Calculated properties

trigonal In3Se2S [P3m1], under an applied pressure of 3 GPa by PET-OMat-S+D3(BJ) (machine-learned potential) -> C44 22.16 GPa, Hill-averaged Poisson ratio 0.297
trigonal Cu5Pt4Co3 [P3m1] by EAM (force field) -> C44 42.64 GPa, Hill-averaged Poisson ratio 0.368, aggregate compressional wave velocity VP 4.033 km/s, aggregate shear-wave velocity VS 1.842 km/s, Debye temperature from elastic constants 264.6 K
LaCoNb2O7Cl [P4/mmm] by PET-OMat-S (machine-learned potential) -> C44 29.09 GPa, Hill-averaged Poisson ratio 0.342, aggregate compressional wave velocity VP 6.443 km/s, aggregate shear-wave velocity VS 3.160 km/s, Debye temperature from elastic constants 425.5 K
hexagonal Cu2Al5Ru [P-6m2] by PET-OMat-S (machine-learned potential) -> C44 7.92 GPa, Hill-averaged Poisson ratio 0.400
rhombohedral Cd2Pb2S3Se [R3m] by MACE-MPA-0+D3(BJ) (machine-learned potential) -> C44 32.87 GPa, Hill-averaged Poisson ratio 0.331, aggregate compressional wave velocity VP 3.692 km/s, aggregate shear-wave velocity VS 1.854 km/s, Debye temperature from elastic constants 216.4 K
Sc6Cu2ZnAg3 [I4mm] by SevenNet-l3i5 (machine-learned potential) -> C44 28.52 GPa, Hill-averaged Poisson ratio 0.360, aggregate compressional wave velocity VP 4.364 km/s, aggregate shear-wave velocity VS 2.038 km/s, Debye temperature from elastic constants 255.4 K
trigonal Bi2CdO6 [P-31m] by MACE-MPA-0 (machine-learned potential) -> C44 28.35 GPa, Hill-averaged Poisson ratio 0.329, aggregate compressional wave velocity VP 4.170 km/s, aggregate shear-wave velocity VS 2.106 km/s, Debye temperature from elastic constants 286.1 K
BaTa4O6 [P4/mmm] by MACE-MPA-0 (machine-learned potential) -> C44 84.03 GPa, Hill-averaged Poisson ratio 0.314, aggregate compressional wave velocity VP 5.291 km/s, aggregate shear-wave velocity VS 2.756 km/s, Debye temperature from elastic constants 385.7 K